Calculated properties

SrHOI in P6₃mc by PBEsol -> hole effective mass (harmonic mean over directions) 0.804 mₑ
Li₂ThBi₂ intermetallic in P3̄m1 by r2SCAN+SOC -> CBM effective mass 0.41 mₑ
C₁₂H₁₄Cl₂N₂O₈ in P1̄, under 4.5 GPa pressure by G0W0+BSE -> RI at 589 nm (incl. excitons) 1.760
NiAuSn8 in C222, -1% biaxial strain in the (001) plane by r²SCAN -> lattice parameter a 6.379 angstrom, b-axis length 11.44 angstrom, lattice constant c 6.508 angstrom, mass per unit volume 8.426 g/cm³, average distance from each atom to its closest neighbor 2.720 angstrom, minimum first-shell coordination distance d_min of Sn 2.685 angstrom
gallium antimonide (GaSb) in P4₂/mnm by MACE-MPA-0 (machine-learned potential) -> volume 31.7 Å^3/atom
Sc2MnCuSi4 in Amm2, -1.2% biaxial strain in the (001) plane by r²SCAN -> volume 14.2 Å^3/atom
potassium sodium manganese chloride (KNaMnCl₆) in C2, magnetic ordering: UUD by HSE06 -> maximum local spin moment 3.074 μ_B, energy relative to the ferromagnetically initialized state 0.202 meV per Mn atom
Ni₃Co₂ intermetallic in Cmmm, with the lattice vectors of Rh₃Co₂ by PET-OMat-S (machine-learned potential) -> isotropic shear modulus μ (Hill approximation) 36.24 GPa, VRH Young's modulus 93.66 GPa, ν (Hill average) 0.292, polycrystalline longitudinal sound velocity 4.055 km s⁻¹, transverse acoustic velocity vT in polycrystalline form 2.197 km s⁻¹, θD from the mean sound velocity 310.4 K [measured: Co0.4Ni0.6 (alloy, Fm-3m): Young's modulus 199.07 GPa (film, electrodeposited)]
Sc₄RhCo₂Hg intermetallic in R3̄m by PET-OMat-S (machine-learned potential) -> isotropic shear modulus μ (Hill approximation) 36.71 GPa, VRH Young's modulus 98.55 GPa, elastic tensor component C11 152.2 GPa, elastic tensor component C12 86.94 GPa, elastic tensor component C13 76.85 GPa, elastic tensor component C33 152.2 GPa
SnGePb4 in P-3m1 by r²SCAN -> volume 37.3 Å^3/atom
PtNi intermetallic in Pmmn, [001] axis strained uniaxially by -2% by PBEsol -> strain-induced change in total energy 3.965 meV atom⁻¹, uniaxial tensile stress (negative in compression) -5.303 GPa
WCo₄Al intermetallic in F4̄3m by HSE06 -> calculated band-gap energy 0.00 eV